crystal & space group & method & result \\
\hline
InMo6S8 & R-3 & r²SCAN & N_5s(E_F) of In in states/(eV·In atom) 0.11; N_5p(E_F) of In in states/(eV·In atom) 0.063; N_4d(E_F) of Mo in states/(eV·Mo atom) 0.81; N_3p(E_F) of S in states/(eV·S atom) 0.24 \\
Nb6AlSn & Amm2 & r²SCAN & D(E_F) 0.52 per eV per atom \\
Na3Ni2OsO6 & C2/m & r2SCAN+U & hole effective mass along a 3.8 m₀; hole mass along the b-axis 5.4 m₀; hole effective mass perpendicular to the ab plane 39 m₀ \\
FrTaB2O6 & Pmn21 & r²SCAN & elastic modulus c11 236 GPa; elastic modulus c12 59.7 GPa; elastic modulus c13 119 GPa; elastic modulus c22 114 GPa; elastic modulus c23 53.4 GPa; elastic modulus c33 231 GPa \\
Sc3ZrSb4 & Cmmm & r2SCAN+rVV10 & elastic modulus c11 136 GPa; elastic modulus c12 25.1 GPa; elastic modulus c13 76.4 GPa; elastic modulus c22 188 GPa; elastic modulus c23 24.8 GPa; elastic modulus c33 136 GPa \\
SrRh2Zn3 & Cmcm & r²SCAN & real part of the dielectric constant at a wavelength of 633 nm -4.0; dielectric loss factor ε″ at 633 nm wavelength 14 \\
BiScNpO6 & P-31c & r²SCAN & m_n* parallel to the (001) plane 3.1 m₀; electron mass parallel to the c-axis 1.4 m₀ \\
In2Cr3O8 & C2/m & r2SCAN+U & shear modulus G 66.3 GPa; elastic modulus (E) 178 GPa; Poisson's ratio σ 0.34; ρ 5.88 g/cm3; K 185 GPa; universal anisotropy 0.73 \\
SeI2Cl & P1 & r2SCAN+rVV10 & average volume per atom 39 A^3/atom \\
Ba3Ge4P6 & P2_1/m & HSE & calculated bandgap 1.1 eV \\
Mg2Pt9Bi & P4/mmm & r²SCAN & spectral width of the hyperbolic regime 0.00 eV; average interband ε₂ between 800 and 2500 nm 41 \\
La2ScZrPt2 & Ibam & r²SCAN & optical absorption per unit volume of a small spherical particle in water between 400 and 700 nm 20 μm²/μm³; optical absorption per unit volume of a small spherical particle in water between 700 and 1350 nm 6.4 μm²/μm³ \\